DFT results

## AlGaSSe$_2$ (P1, no. 1)
SG4 results
E$_{form}$: -0.67 eV atom⁻¹